Calculated properties

C15 Fe2Zr, element: Fe, temperature: 1200, vacancies: 2 by PET-OMat, by classical dynamics (remark: an upper limit) → log10 of Fe's tracer diffusion coefficient (or its upper limit) at 1200 K with 2% of its sites empty, in dynamics under a universal potential -8.55 cm²/s